Computed values

HSE gives a near-interface C dangling bond with three Si back-bonds at nitrided SiO₂ on polar-face 4H-SiC (1.0 Å into the 4H-SiC from interface 2, the C face, (000-1), of 4H-SiC against nitrided SiO2) (remark: one site in one model; shallow levels aren't counted) a stable charge state at the VBM of 4H-SiC of 0.00 e and a q(EF = EC), 4H-SiC of -1 e.
TASK gives a Si dangling bond (backed by three C) with N in place of the Si near the interface of Al2O3 on 4H-SiC(0001) (4H-SiC(0001) Si-face/Al₂O₃, interface no. 1, 0.9 Å on the semiconductor side) (remark: one site in one model; shallow levels aren't counted) a stable charge state at the VBM of 4H-SiC of 1 e and a q(EF = EC), 4H-SiC of -2 e.